Calculated properties

| compound | space group | system | method | result |
|---|---|---|---|---|
| S3 Se1 V1 W1 | P3m1, #156 | under biaxial strain of +1% in the (0001) plane | r2SCAN+D3(BJ) | lowest optical phonon frequency at Γ (imaginary shown as negative) 30.37 cm⁻¹ |
| Hg5SSeTe3 | R3m | - | DFT (r2SCAN) | lowest optical phonon frequency at Γ (imaginary shown as negative) 13.11 cm⁻¹ |
| Cu1 Ni2 Ru1 | P-6m2, #187 | under biaxial strain of +0.5% in the (11-20) plane | PET-OMat-S (machine-learned potential) | lowest optical phonon frequency at Γ (imaginary shown as negative) 89.50 cm⁻¹ |
| Al2 Bi1 Ga2 P2 Sb1 | Pmm2, #25 | - | hybrid DFT (HSE06) | lowest optical phonon frequency at Γ (imaginary shown as negative) 53.84 cm⁻¹ |
| Al4 As1 In1 Sb4 | R3m, #160 | using the GaAl4AsSb4 cell parameters | PET-OMAD-S (machine-learned potential) | lowest optical phonon frequency at Γ (imaginary shown as negative) 31.65 cm⁻¹ |
| C2 Sn2 Ta3 Ti1 | P3m1, #156 | - | PET-OMAD-S (machine-learned potential) | lowest optical phonon frequency at Γ (imaginary shown as negative) 55.69 cm⁻¹ |
| Ge1 Pd1 Zr1 | F-43m, #216 | using the TiPdGe cell parameters | DFT (PBEsol) | lowest optical phonon frequency at Γ (imaginary shown as negative) 228.4 cm⁻¹; extraordinary minus ordinary refractive index 0.000 |
| bismuth oxyselenide (Bi2O2Se) | I4/mmm, #139 | [001], [110] shear strain component = +1.5% | PBE0 | lowest optical phonon frequency at Γ (imaginary shown as negative) 22.36 cm⁻¹ |